Computed values

InPd2F8 (space group C2/m), +1% uniaxial strain parallel to [010]; HSE06; calculated bandgap energy 0.00 eV
Lu2Ac2Te5S (space group Cm); r2SCAN+D3(BJ)-ATM; electron effective mass m* 0.45 mₑ
Cr4NbTi (space group F-43m); revTPSS; density of states within about 0.2 eV of the Fermi energy 0.643 states/eV per atom
GaIn3P3As (space group R3m); r2SCAN; unit-cell edge length a 4.131 Å; unit cell dimension c 40.65 Å; ρ_calc 4.827 g cm⁻³; mean nearest-neighbour distance 2.497 Å
InB4PSb4 (space group I-4); r2SCAN+rVV10; formation energy from the elements 0.28 eV per atom
InLiCs2Cl6 (space group Fm-3m), at a pressure of 1 GPa; HSE12s; calculated smallest valence-to-conduction band gap at the same k-point 4.593 eV
Al6VMo (space group P4/mmm); LDA; calculated bandgap energy 0.00 eV
AlCo3 (space group Fm-3m); PBEsol; total magnetic moment per atom 0.98 μB/atom